First-principles data

Compound; Space group; Case; Method; Remark; Result
sodium uranium iodide (Na2UI6); R-3; 2D form, 2-layer slab; rVV10; -; valence band maximum below the vacuum level 5.58 eV
Nb5Ga2Sb; I4/mcm; neutral Nb vacancy (11-fold site), 32-atom cell; HSE; -; density of electronic states g(E) within roughly 0.4 eV on either side of the Fermi level 0.364 states/eV per atom
uranium arsenide (U3As4); I-43d; Hf on the U site (HfU), substituted fraction x = 1/12; GGA-PBEsol; -; "density of electronic states g(E) within roughly 0.4 eV on either side of the Fermi level 1.951 states/eV per atom; spin polarization near the Fermi level 73.94 %; net spin magnetization integrated over the cell 21.62 μB; largest atomic spin magnetic moment 1.738 μB"
Y-Ir-Ni-Ga compound Y2IrNi3Ga4; P-4m2; neutral Ga-on-Y antisite defect (GaY), 30-atom supercell, elemental reference states; HSE; doubtful: it includes the strain energy of another functional's geometry; formation energy 2.87 eV
MoGeSi; P4/nmm; (100) surface, 13.6 Å film; r²SCAN; -; work function 4.72 eV
Ca-Pt-Cu compound Ca2Pt3Cu; R-3m; neutral Pt-on-Ca antisite defect (PtCa), 24-atom host supercell; HSE; -; density of electronic states g(E) within roughly 0.4 eV on either side of the Fermi level 0.309 states/eV per atom
Mg-In-Sn compound MgIn6Sn2; P-3m1; (11-20) slab, slab thickness = 10.3 Å; optB88-vdW; -; work function 3.70 eV
La-Ag-Al compound La4AgAl; P4/mmm; (110) slab, slab thickness = 10.9 Å; HSE; -; density of electronic states g(E) within roughly 0.2 eV on either side of the Fermi level 0.904 states/eV per atom
calcium cadmium antimonide (Ca2CdSb2); Pnma; (100) slab, slab thickness = 10.7 Å; r2SCAN+rVV10; doubtful: it includes the strain energy of another functional's geometry; γ_surf 0.55 J m-2
Ti-Ru-Ni-Al compound Ti2Ru3Ni2Al3; P4mm; (110) slab, slab thickness = 8.5 Å; GGA-PBEsol; -; work function 4.72 eV
La3GeN; P4/mbm; -; PET-OMat-S (machine-learned potential); -; "elastic stiffness coefficient c44 28.92 GPa; Poisson's ratio (Voigt–Reuss–Hill average) 0.306; isotropic aggregate V_P 4.121 km/s; transverse elastic wave velocity in the polycrystal 2.177 km/s; Debye temperature derived from elastic moduli 246.7 K"
In5GaS8; I-4; neutral In interstitial, 28-atom cell, from the pure elements; PET-MAD-S 1.6 (machine-learned potential); -; formation energy 1.44 eV